Computed values

formula, case, theory, remark, isotropic hyperfine parameter a for ²⁷Al [MHz], ²⁷Al anisotropic hyperfine constant b (A∥ = a + 2b) [MHz]
wurtzite AlN, "complex of Ca substituting for Al and Zn substituting for Al, charge 0, spin 1, about C1 symmetry, nucleus: Al with 4 N at 1.86 to 1.89 Å, 3.99 Å from the atom with the most spin", DD-PBE0 on HSE06 geometries, the isotropic part lacks core polarization, -13.5, 0.33